Simulation summary

amorphous In-Ga-Zn oxide (In:Ga:Zn = 1:2:1), O atom (bonded to 2 Ga and 1 Zn at 1.83 to 2.02 Å), defect-free, quenched sample 6; LAK on r2SCAN geometries (remark: such values missed their lab check; a learned potential made the glass); quadrupole coupling C_Q of ¹⁷O 4.91 MHz
the gas-phase abstraction Al(C2H5)3 + F → Al(C2H4)(C2H5)2 + HF; ωB97M-V//ωB97X-D3(BJ); reaction enthalpy at 298 K -200.9 kJ/mol; Gibbs energy of reaction at 100 °C and 1 bar -205.2 kJ/mol; Gibbs energy of reaction at 200 °C and 1 bar -207.3 kJ/mol; Gibbs energy of reaction at 300 °C and 1 bar -209.5 kJ/mol; Gibbs energy of reaction at 400 °C and 1 bar -211.9 kJ/mol
α-aluminum oxide in R-3c, Be-for-Al substitution (Be_{Al}), charge +1, spin 1, about C1 symmetry, nucleus: Al with 6 O at 1.82 to 1.98 Å, 1.89 Å from the atom with the most spin; HSE06 (remark: the isotropic part lacks core polarization); isotropic ²⁷Al hyperfine coupling a -11.9 MHz; axial ²⁷Al hyperfine coupling b (A∥ = a + 2b) 0.65 MHz
bare Ta(110) slab, surface Ta atom (bonded to 10 Ta, and to Si of the adsorbate; level with the adsorbate-free surface's top heavy atom) beside reacted SiH3(NiPr2) (split into C6H14NSi (on Ta) and 3 × H (on Ta)), adsorption density 0.81 nm⁻²; r2SCAN ΔSCF on r2SCAN+rVV10 geometries (remark: its lab check passed, but had no case like this; other products may be lower); core-level Ta 4f7/2 binding energy (from the Fermi level, calibrated to one measured line) 21.68 eV; core-level Ta 4f7/2 binding-energy shift (relative to the substrate's own line) 0.11 eV; initial-state part of the Ta 4f7/2 shift (relative to the substrate's own line) 0.14 eV; final-state (screening) part of the Ta 4f7/2 shift (relative to the substrate's own line) -0.03 eV
amorphous 3:1:2 indium-gallium-zinc oxide, O atom (bonded to 2 In, 1 Ga and 1 Zn; 3.82 Å from the defect) at interstitial H (charge -1; as a hydroxyl; nearest metals Zn at 2.6 Å, In at 2.8 Å, Ga at 2.8 Å, In at 2.8 Å and Zn at 2.9 Å); r2SCAN (remark: not checked against measurements; a learned potential made the glass; it may ionize in a larger cell; metals trap two of the electrons, and in HSE06 such forms are almost never as stable as charge +1; without the cell's charged background, about 0.2 eV higher per unit of positive charge; with the core hole its sign may differ); initial-state O 1s binding-energy shift (relative to its element's mean in the defect-free film) 0.10 eV; initial-state O 1s binding-energy shift (relative to the same atom without the defect) -0.09 eV
Pca2_1 HfO2:Sr with 3.12% Sr on the cation sublattice and 1.56% compensating plus 1.56% uncompensated V_O on the O sublattice, at zero stress, single quasirandom Hf31SrO62 supercell without domain walls, tensor axes: 1 long axis, 3 along P (P = 0 in fluorite); r2SCAN+rVV10; clamped-ion piezoelectric constant e33 0.57 C/m²; internal-strain part of the piezoelectric constant e33 -2.03 C/m²; clamped-ion elastic constant C33 435 GPa
gas-phase reaction Al(CH3CH(CH3)O)(CH3)2 + Si(OH)2(OSiH3)2 → Al(OSi(OH)(OSiH3)2)(CH3CH(CH3)O)(CH3) + CH4, second reactant: a molecular model of a geminal silanol; surface modeled: silica; ωB97M-V//ωB97X-D3(BJ) (remark: not checked against measurements; the new group bends back onto the metal, which a surface may not allow); Gibbs energy of reaction at 300 °C and 1 bar -128.4 kJ/mol; Gibbs energy of reaction at 400 °C and 1 bar -118.3 kJ/mol
LiNbO3-type lithium tantalate, Pt-for-Li substitution (Pt_{Li}), optimal growth conditions for doping, Pt at 0 eV and Li at -3.31 eV on a chemical-potential scale where the pure elements are 0; r2SCAN with HSE06 band edges (remark: an unsure finite-size correction; not checked against measurements); formation energy with Fermi level at valence band top (charge +6) -8.58 eV; formation energy with Fermi level at valence band top (charge +5) -8.13 eV; formation energy with Fermi level at valence band top (charge +4) -7.53 eV
cubic ZrN (zirconium nitride) in Fm-3m, vacancy-assisted Os migration, substituting for Zr, as a complex with a vacant Zr site; optB86b-vdW on r2SCAN geometries (remark: not checked against measurements; a structure wasn't relaxed in its final electronic state); solute-vacancy binding energy (positive if they attract) 0.38 eV
gaseous RuO2F, name: fluorodioxoruthenium; binary-encounter-Bethe (BEB) theory on G0W0 levels//ωB97X-D3(BJ) (remark: not checked against measurements); total electron-impact ionization cross section at 100 eV 8.71 Å²; total electron-impact ionization cross section at 200 eV 7.70 Å²; total electron-impact ionization cross section at 500 eV 4.95 Å²; total electron-impact ionization cross section at 1000 eV 3.12 Å²
CaF2 in Fm-3m, La on Ca's site, net spin 0 μB at charge -1 and 1 μB at charge -2; r2SCAN (remark: one charge would lose its carrier to a band; such values missed their lab check); emission width at 0 K (hole capture at charge -2) 0.54 eV
amorphous In-Ga-Zn oxide (In:Ga:Zn = 1:1:2), Ga atom (bonded to 4 O; 3.83 Å from the defect) at an O vacancy (charge 0; the missing O was bonded to 1 In and 2 Zn; nearest metals Zn at 1.6 Å, Zn at 1.6 Å, In at 2.1 Å, Zn at 2.8 Å and In at 3.0 Å); LAK on r2SCAN geometries (remark: such values missed their lab check; a learned potential made the glass); quadrupole coupling C_Q of ⁷¹Ga -18.8 MHz